| formula | space group | system | method | remark | energy relative to the Pnma phase [meV per atom] |
|---|---|---|---|---|---|
| rutile (TiO2) | - | - | GFN1-xTB (tight binding) | - | -125.0 |
| β-SnSe | - | - | LDA (VWN) | doubtful: it includes the strain energy of another functional's geometry | -0.08 |
| BiF3 | Fm-3m | started as P-43m | DFT (PBEsol) | - | 223.8 |
| TiSi | F-43m | - | PET-OMat-S (machine-learned potential) | - | 1374 |